First-principles data

cubic Sc4OsPt3 (Im-3m, No. 229), (110) face by DFT (r2SCAN) -> surface energy 1.59 J/m2
tetragonal NiAuIn4 (P4/mmm, No. 123), (001) face, no spin by DFT (r2SCAN) -> surface energy 0.90 J/m2
PtCu3 (Pm-3m), (110) surface by DFT (r2SCAN) -> surface energy 1.88 J/m2
orthorhombic BiMoO4 (Cmcm, No. 63), (021) face by DFT (r2SCAN) -> surface energy 0.90 J/m2
cubic LaFe4Sb12 (Im-3, No. 204), (110) face by DFT (r2SCAN) -> surface energy 0.81 J/m2
Gd3SbO3 (C2/m), (10-2) surface by DFT (r2SCAN) -> surface energy 0.85 J/m2
hexagonal Fe6Si2B (P-62m, No. 189), (21-31) face by DFT (r2SCAN) -> surface energy 2.37 J/m2
orthorhombic SrYCuTe3 (Cmcm, No. 63), (010) face by r2SCAN+rVV10 -> surface energy 0.55 J/m2
trigonal MgCdSeS (P3m1, No. 156), (11-20) face by DFT (r2SCAN) -> surface energy 0.42 J/m2
Cu2CoSnS4 (I-42m), (110) surface by DFT (r2SCAN) (remark: may be polar) -> surface energy 0.61 J/m2
orthorhombic ordered Zr0.75Ti0.25O2 (Fmm2, No. 42), (110) face by r2SCAN+rVV10 -> surface energy 1.83 J/m2
Mn3WO6 (R-3), (10-10) surface by DFT (r2SCAN) -> surface energy 1.07 J/m2
Ca2TmNbO6 (Imm2), (001) surface by DFT (r2SCAN) -> surface energy 0.86 J/m2
La3Si2O (C2/c), (010) surface by DFT (r2SCAN) -> surface energy 0.73 J/m2
tetragonal TlGaTe2 (I4/mcm, No. 140), (321) face by r2SCAN+rVV10 -> surface energy 0.37 J/m2
monoclinic Mg2TeO5 (C2/c, No. 15), (20-1) face by DFT (r2SCAN) -> surface energy 1.39 J/m2
ZnInPS (R3m), (11-20) surface by DFT (r2SCAN) -> surface energy 0.54 J/m2
orthorhombic Co4Ir5 (Immm, No. 71), (103) face by DFT (r2SCAN) -> surface energy 2.23 J/m2
hexagonal TbNi2Ir3 (P6/mmm, No. 191), (20-21) face, no spin by DFT (r2SCAN) -> surface energy 2.27 J/m2
rhombohedral RbK2Au3P2 (R-3m, No. 166), (0001) face by r2SCAN+rVV10 (remark: may be polar) -> surface energy 0.57 J/m2
Ba5Bi3O (I4/mcm), (213) surface by DFT (r2SCAN) (remark: perhaps lowered by a distortion) -> surface energy 0.47 J/m2
rhombohedral Ni4Ga3Si (R3, No. 146), (2-1-13) face, no spin by DFT (r2SCAN) -> surface energy 1.61 J/m2
monoclinic Ni3PdSi4 (P21/m, No. 11), (016) face, no spin by DFT (r2SCAN) -> surface energy 1.66 J/m2
orthorhombic MnFe6Sn (Cmmm, No. 65), (111) face by DFT (r2SCAN) -> surface energy 1.86 J/m2